otherwise H-passivated 4H-SiC (000-1) surface, reaction H(g) + SiH3* → SiH2* + H2(g) (abstraction by a radical) at a surface C atom, next to one H-capped C atom, supercell area 0.98 nm² / HSE06-D3(BJ)//r2SCAN+rVV10 with a ωB97M-V cluster correction (remark: r2SCAN+rVV10 missed its lab check on barriers; the saddle may be that of another motion) / barrier height ΔE‡ referenced to the adsorbed reactant state 0.03 eV / energy of the activated complex with the isolated reactants taken as zero 0.01 eV / reverse activation energy relative to the adsorbed products 0.60 eV / overall activation energy (maximum energy increase from any state to any later state, including desorption) 0.05 eV
(0001) surface of ruthenium carrying 4.0 F per nm² on the terrace, etch step *RuO2 + *F → RuO2F(g) (the Ru is an adatom, and takes F from the terrace), 1.01 nm² surface cell / rev-vdW-DF2//r2SCAN+rVV10 (remark: not checked against measurements; a lower path may exist; a structure isn't fully relaxed; the products lie above the transition state; the saddle covers only part of the step) / ΔE‡ relative to the initial state 0.26 eV
H/O/TiN(111) with a full O layer on the next-layer N sites and an H:O ratio of 1:3, H sitting on O, reaction O-H* + SiMe3(NMe2) → O-SiMe3* + HNMe2 (SiMe3(NMe2) = (dimethylamino)trimethylsilane), 0.93 nm² supercell / r2SCAN+rVV10 (remark: this method missed its lab check on barriers; a higher saddle may lie on the way) / transition-state energy relative to the adsorbed state 1.43 eV / transition-state level, with the zero of energy at the separated reactants 0.22 eV
(2×1) Si(100) with Cl on every dimer atom, one each, etch step (*Si)2(*SiCl)GeCl + HCl(g) → (*Si)2GeCl2 + *SiHCl (HCl breaking the Ge-Si dimer bond; Ge in place of the reacting Si atom), 1.18 nm² surface cell / RPBE//r2SCAN+rVV10 (remark: r2SCAN+rVV10 missed its lab check on barriers; a lower path may exist) / intrinsic barrier from the adsorbed state 2.42 eV / relative energy of the transition state, with the separated reactants as zero 2.45 eV / barrier height for the reverse reaction 1.26 eV
HfF4 (100) surface, ligand transfer F* + Si(CH3)4 → CH3* + SiF(CH3)3, which hands CH3 to a top Hf atom (originally bonded to 6 F), 1.52 nm² surface cell / HSE06-D3(BJ)//r2SCAN+rVV10 (remark: r2SCAN+rVV10 missed its lab check on barriers) / intrinsic barrier from the adsorbed state 1.48 eV / relative energy of the transition state, with the separated reactants as zero 0.91 eV / reverse activation energy from the adsorbed products 1.22 eV / overall energy barrier, desorption included (largest energy rise from any state to any later state) 1.48 eV
amorphous SiO2 with a surface OH concentration of 4.1 per nm², reaction O-H* + SiMe3(OMe) → O-SiMe2(OMe)* + CH4 (first ligand exchange), 1.45 nm² surface cell / ωB97M-V//r2SCAN+rVV10 with a CCSD(T) cluster correction (remark: r2SCAN+rVV10 missed its lab check on barriers; a higher saddle may lie on the way; one patch of a glass that a learned potential made; the reference surface relaxed to a lower form) / forward reaction barrier from the adsorbed state 2.09 eV / ΔE‡ measured from the infinitely separated reactants 1.04 eV / reverse activation energy from the adsorbed products 3.00 eV / overall activation energy, largest rise from any state to a later one, with desorption included 2.09 eV
clean Nb(110), reaction MoCl5 → MoCl4* + Cl* (dissociative adsorption), 1.23 nm² surface cell / r2SCAN+rVV10 (remark: this method missed its lab check on barriers; no saddle was found; the barrier from the intact adsorbed state is unknown) / ΔE‡ (from the start of the path) 0.00 eV
hydroxylated m-ZrO2(001), OH_br density = 7.5 nm⁻² (br = bridging), reaction O-H* + ZrCp(NMe2)3 → O-Zr(C5H5)(NMe2)2* + HNMe2 (first ligand exchange), 1.07 nm² surface cell / ωB97M-V//r2SCAN+rVV10 (remark: r2SCAN+rVV10 missed its lab check on barriers) / forward reaction barrier from the adsorbed state 0.20 eV / ΔE‡ measured from the infinitely separated reactants -1.34 eV / reverse activation energy from the adsorbed products 0.32 eV
hydroxylated hexagonal-phase La2O3 (0001) (OH coverage = 10.0 nm⁻²), reaction O-H* + O-HfCl3* → (O)2HfCl2* + HCl (later ligand exchange; following O-H* + HfCl4 → O-HfCl3* + HCl; the grafted Hf is bonded to one O and two OH of the surface), 1.20 nm² surface cell / ωB97M-V//r2SCAN+rVV10 (remark: r2SCAN+rVV10 missed its lab check on barriers; a lower path may exist; the saddle may be that of another motion) / barrier height 1.94 eV / reverse activation energy from the adsorbed products 0.07 eV / overall activation energy, largest rise from any state to a later one, with desorption included 2.31 eV
monoclinic HfO2(-111) with hydroxyl coverages of 2.3 OH/nm² (terminal) and 2.3 OH/nm² (bridging), reaction O-MoCl4* + H2O → O-MoCl3(OH)* + HCl (co-reactant's ligand exchange; following O-H* + MoCl5 → O-MoCl4* + HCl; the grafted Mo is bonded to two O of the surface), 1.31 nm² surface cell / RPBE//r2SCAN+rVV10 (remark: r2SCAN+rVV10 missed its lab check on barriers; a higher saddle may lie on the way; the barrier may be largely the molecule's release from another site) / forward reaction barrier from the adsorbed state 1.82 eV / ΔE‡ measured from the infinitely separated reactants 0.98 eV / reverse activation energy from the adsorbed products 0.67 eV
Cl-terminated Si(001)-(2×1), reaction SiCl2(g) + Cl* → SiCl3* (insertion in a surface bond) at a surface Ge atom next to Si, 2.36 nm² surface cell / HSE06-D3(BJ)//r2SCAN+rVV10 (remark: not checked against measurements) / forward reaction barrier from the adsorbed state 0.22 eV / ΔE‡ measured from the infinitely separated reactants -0.19 eV / reverse activation barrier Ea(rev) 1.91 eV / energetic span δE, max(Ej − Ei) with state j after state i 0.22 eV
H-covered Ge(001)-2×1, reaction PH3(g) + H* → PH2* + H2(g) (exchange with a surface group; the two bonds swap partners) at a surface Sn atom next to Ge, 2.56 nm² cell / ωB97M-V//r2SCAN+rVV10 (remark: not checked against measurements) / forward reaction barrier from the adsorbed state 2.18 eV / ΔE‡ measured from the infinitely separated reactants 1.95 eV / reverse activation energy from the adsorbed products 2.36 eV / overall activation energy, largest rise from any state to a later one, with desorption included 2.18 eV
β-Si3N4(0001) with 6.0 OH and 6.0 NH per nm², carrying the product of O-H* + MoF6 → O-MoF5* + HF, reaction MoF5* + H2 → MoHF4* + HF, 1.50 nm² cell / HSE06-D3(BJ)//r2SCAN+rVV10 (remark: not checked against measurements; the slab has a lower form) / transition-state energy relative to the adsorbed state 1.46 eV / transition-state level, with the zero of energy at the separated reactants 1.40 eV / energy change of reaction from isolated reactants to adsorbed products 0.42 eV / reaction energy between isolated reactants and isolated products 0.90 eV / gaseous product desorption energy 0.48 eV
amorphous InGaZnO4 with a surface OH concentration of 6.9 per nm², reaction O-Zr(NMe2)3* + H2O → O-Zr(NMe2)2(OH)* + HNMe2 (co-reactant's ligand exchange; following O-H* + Zr(NMe2)4 → O-Zr(NMe2)3* + HNMe2; the grafted Zr is bonded to one O and one OH of the surface), 1.16 nm² surface cell / RPBE//r2SCAN+rVV10 (remark: r2SCAN+rVV10 missed its lab check on barriers; a higher saddle may lie on the way; a lower path may exist; one patch of a glass that a learned potential made) / forward reaction barrier from the adsorbed state 0.79 eV / ΔE‡ measured from the infinitely separated reactants 0.11 eV / reverse activation energy from the adsorbed products 0.88 eV
AlN(0001) with 75% of the surface Al atoms bearing NH2 and 25% bearing NH3, reaction N-H* + HfCpCl3 → N-HfCl3* + CpH (HfCpCl3 = trichloro(cyclopentadienyl)hafnium), 1.00 nm² supercell / r2SCAN+rVV10 (remark: this method missed its lab check on barriers; the polar slab has an unscreened field; the saddle may be that of another motion) / transition-state energy relative to the adsorbed state 1.55 eV / transition-state level, with the zero of energy at the separated reactants 0.90 eV
otherwise clean Ge(001)-2×1 under −1.5% in-plane strain, reaction H* + H* → H2(g) (recombinative desorption) at the two atoms of one dimer (Ge-H and Ge-H), 2.48 nm² surface cell / RPBE//r2SCAN+rVV10 (remark: r2SCAN+rVV10 missed its lab check on barriers; a higher saddle may lie on the way; other bonds change too; the surface rearranged as it relaxed) / barrier height 1.74 eV / reverse activation energy from the adsorbed products 1.04 eV
OH-terminated amorphous Al2O3 (7.2 OH nm⁻²), reaction O-H* + Si3H8 → O-SiH(SiH3)2* + H2, 1.11 nm² supercell / HSE06-D3(BJ)//r2SCAN+rVV10 (remark: r2SCAN+rVV10 missed its lab check on barriers; a higher saddle may lie on the way; includes a surface proton's move; one patch of a glass that a learned potential made; other bonds change too; the slab has a lower form) / transition-state energy relative to the adsorbed state 1.00 eV
clean Cu(111), reaction Si(nBu)(OH)3 → Si(nBu)(OH)2* + OH* (Si(nBu)(OH)3 = butyltrihydroxysilane), 0.88 nm² supercell / optB88-vdW//r2SCAN+rVV10 (remark: r2SCAN+rVV10 missed its lab check on barriers; crowded by its periodic images) / transition-state energy relative to the adsorbed state 1.44 eV
OH-terminated amorphous Ta2O5 (4.7 OH nm⁻²), reaction C2H3O2* + H2 → AcOH + H* at a full inhibitor layer of acetic acid (bound by AcOH + OH* → C2H3O2* + H2O; 3.9 per nm²), 1.27 nm² supercell / HSE06-D3(BJ)//r2SCAN+rVV10 (remark: r2SCAN+rVV10 missed its lab check on layers' densities and losses; one patch of a glass that a learned potential made; the reference surface relaxed to a lower form; the slab has a lower form) / transition-state energy relative to the adsorbed state 0.83 eV / transition-state level, with the zero of energy at the separated reactants 0.72 eV / energy change of reaction from isolated reactants to adsorbed products 0.69 eV / reaction energy between isolated reactants and isolated products 1.74 eV / gaseous product desorption energy 1.05 eV
bare W(110), reaction Hf(OiPr)4 → Hf(OiPr)3* + OiPr* (Hf(OiPr)4 = tetraisopropoxohafnium), 1.48 nm² cell / rev-vdW-DF2//r2SCAN+rVV10 (remark: r2SCAN+rVV10 missed its lab check on barriers; a lower path may exist) / transition-state energy relative to the adsorbed state 0.49 eV / transition-state level, with the zero of energy at the separated reactants -2.90 eV
clean GaP (110) facet, reaction Zn (adatom) + Ga (top layer) → Zn (top layer) + Ga (adatom) (an adatom's exchange into the top layer), 1.25 nm² surface cell / ωB97M-V//r2SCAN+rVV10 (remark: not checked against measurements) / barrier height 1.34 eV / activation energy of the reverse reaction starting from an intermediate 1.35 eV
surface-fluorinated β-Ga2O3(010), 11.6 F nm⁻², ligand transfer F* + CCl4 → Cl* + CFCl3, which hands Cl to a top Ga atom (originally bonded to 3 F and 2 O), 1.37 nm² surface cell / rev-vdW-DF2//r2SCAN+rVV10 (remark: r2SCAN+rVV10 missed its lab check on barriers; the saddle may be that of another motion; the surface is metastable, as it has a lower form) / intrinsic barrier from the adsorbed state 0.41 eV / relative energy of the transition state, with the separated reactants as zero -0.06 eV / reverse activation energy from the adsorbed products 0.36 eV
(111) surface of platinum carrying 8.4 F per nm² on the terrace, etch step *PtF5 + *F → PtF6(g) (the Pt is an adatom, and takes F from the terrace), 1.07 nm² surface cell / RPBE//r2SCAN+rVV10 (remark: not checked against measurements; its electronic state is in doubt) / ΔE‡ relative to the initial state 0.75 eV / reverse activation energy from the adsorbed products 1.19 eV
amorphous-phase TiO2, reaction Ti-O + HF → Ti-F + H-O of one molecule with one Ti-O bond, local geometry of one site selected for a low transition state: Ti–O 1.78 Å, Ti–O–Ti 131°, 5 O nearest neighbours at the attacked Ti, 2 Ti at the leaving O / r2SCAN+rVV10 (remark: barely checked against measurements; a learned potential made the glass; other bonds change too; probably about 0.2 eV too low, to judge by coupled cluster on molecules; the search is unsure in glasses with a metal; includes the molecule's move from another atom, where it may react more easily; the attacked bond doesn't fully break) / barrier to reaction from the molecule's energetically most favourable state beside the bond 0.14 eV